DFT results

Calculations on a free-standing (101) slab of polar orthorhombic (Pca21) HfO₂ with 8 cation layers (c as the polar axis, uptake of 3 HCl per surface in a 36 Å² cell) with r2SCAN+rVV10 (remark: not checked against measurements; it may have no barrier to the lower form; only metastable) yield a deviation of the cation interplanar spacing d_7,8 from its bulk value (planes indexed from the surface with positive polarization charge) of 5.9 %. Calculations on a free-standing (011) slab of polar orthorhombic (Pca21) Hf₀.₅Zr₀.₅O₂ with 8 cation layers (c as polar axis, alternating Hf and Zr planes, at -3% biaxial strain, positive face terminated by 1 OH⁻ and negative face by 1 H⁺ per cell of 35 Å²) with r2SCAN+rVV10 (remark: not checked against measurements; it may have no barrier to the lower form; only metastable) yield a deviation of the cation interplanar spacing d_7,8 from its bulk value (planes indexed from the surface with positive polarization charge) of -12.5 %.